Calculated properties

r²SCAN+rVV10 predicts that a short-circuited Pt(111)/wurtzite Al₀.₆₇Sc₀.₃₃N(0001)/Pt(111) capacitor (single-domain film of 16 cation layers, minority cations ordered in zigzag chains, sharp interfaces, fcc Pt electrodes strained to the film lattice) (remark: the same calculation in HSE06 missed its lab check) has an electron Schottky barrier height with polarization pointing away from the interface of 1.86 eV, a φ_Bn at the interface where P points from the film into the electrode of 2.19 eV, an E_F − E_V at the interface that the polarisation points away from of 1.45 eV and a Φ_p (P pointing toward the interface) of 1.12 eV.